## clean Mo(110) surface, trimethylgallium adsorbed on a full inhibitor layer of aniline (bound by aniline → C6H6N* + ½ H2; 2.6 per nm²), less one molecule per cell,, lateral cell area: 1.54 nm²
r²SCAN+rVV10 results
closest Ga···Mo contact, Ga of the molecule to Mo of the surface: 2.70 angstrom
precursor Ga height relative to the top of the undisturbed layer (highest heavy atom): -0.1 angstrom
Q_Bader(adsorbate): -0.69 e